Y$_{4}$Te$_{3}$Se$_{4}$ [C2/m] was studied in r²SCAN+rVV10, where its elongation of the equilibrium crystal habit equals 1.18, its flatness of the Wulff construction equals 1.252, its relative area of the most exposed facet family in the Wulff construction equals 45 %, its average surface energy of the equilibrium crystal shape equals 0.56 J/m2, its E$_{form}$ (5 nm NP) equals -1.694 eV per atom and its Wadell sphericity of the Wulff polyhedron equals 0.87.